Computed values

PET-OMat-S (machine-learned potential) predicts that InGa4PSb4 in No. 160 has a Hill-averaged shear modulus G_H of 24.91 GPa, a polycrystalline Young's modulus (Hill) of 63.01 GPa, an elastic constant C11 of 78.87 GPa, an elastic constant C12 of 28.14 GPa, an elastic constant C13 of 23.93 GPa and an elastic constant C33 of 92.55 GPa.

HSE12s gives InMnSn in No. 129 an average volume per atom of 24.1 Å³/atom.

PBEsol gives BaCaIr2Ge6 in Amm2 (at 9 GPa) (remark: without LO-TO splitting) a highest Γ-point phonon frequency of 287 cm^-1.

r2SCAN predicts that ZrPtS3Se in No. 8 has an average electron effective mass of 0.48 m0.

HSE06 predicts that MgZr2C in R3m has a calculated band gap of 0.00 eV.

HSE06 gives NiPtAg2O4 in P2/m (+3% uniaxial strain along [010]) (remark: without LO-TO splitting) a highest Γ-point phonon frequency of 732 cm^-1.

HSE06 predicts that In3Al2P3As2 in No. 44 has an average volume per atom of 24.5 Å³/atom.

vdW-DF-cx gives LiHf2N3 in P-3m1 an average volume per atom of 11.4 Å³/atom.

r2SCAN predicts that Zr3W in Immm (on the lattice of Ta3W) has an average nearest-neighbor distance of 2.737 Å and a mean distance between the zirconium site and the 14 closest atoms of 3.023 Å.

PBEsol on HSE06 bands + spin-orbit coupling gives TiSi2C3 in No. 156 (uniaxial strain ε = -2% along [0001]) (remark: doubtful) a direction-averaged μ_e at 300 K of 99.82 cm²/(V s), an electron mobility along the stress direction at 300 K of 32.70 cm²/(V s) and an average electron mobility perpendicular to the stress at 300 K of 133.4 cm²/(V s).

PBEsol gives CaLu2Au3 in No. 123 a calculated band gap of 0.00 eV.

LDA gives YBaCuFeO5 in P4mm (+2% uniaxial strain along [001]) (remark: not the ground state) a net spin moment of 0.49 μB per atom.

MS-B86bl predicts that NbZnPt2 in No. 123 has an E_f of -0.41 eV atom⁻¹.

LDA predicts that SrGa2Se2Te2 in Cccm has an E_f of -0.88 eV atom⁻¹.

PBEsol gives TaTi2Mo5 in No. 139 a density of states within about 0.2 eV of the Fermi energy of 1.041 states/eV per atom, a Hill-averaged shear modulus G_H of 57.61 GPa, a polycrystalline Young's modulus (Hill) of 159.3 GPa, an elastic constant C11 of 348.2 GPa, an elastic constant C12 of 160.2 GPa and an elastic constant C13 of 166.8 GPa.

HSE06 gives YSc2Rh3Ni6 in C2/m (remark: doubtful: it relaxed to a cell whose proportions differ from the given one's by over 8%) a net spin moment of 0.33 μB per atom.

PET-OMAD-S (machine-learned potential) predicts that platinum digermanide in No. 58 ((001) biaxial strain, ε = +2%) has a lowest zone-center optical phonon frequency (negative if imaginary) of 75.48 cm^-1.

r2SCAN+SOC predicts that Rb2BiSbO4 in No. 5 (uniaxial strain ε = +3% along [100]) has an average volume per atom of 21.3 Å³/atom.

r2SCAN gives RuCu2 in Cmcm an average volume per atom of 12.4 Å³/atom.

M06-SX gives Sr2ZnNBi in No. 11 a calculated band gap of 0.75 eV.

PBEsol predicts that NbRhSb in No. 216 has a calculated band gap of 0.00 eV.

r2SCAN+rVV10 predicts that H2Ba2SOI2 in Cm has an E_f of -1.86 eV atom⁻¹.

r2SCAN predicts that strontium nitride fluoride in No. 166 has an average electron effective mass of 0.37 m0.

SevenNet-l3i5 (machine-learned potential) gives dihafnium sulfide in No. 194 (under uniaxial strain of +2.4% in the [11-20] direction, other dimensions fixed) a lowest zone-center optical phonon frequency (negative if imaginary) of 46.80 cm^-1.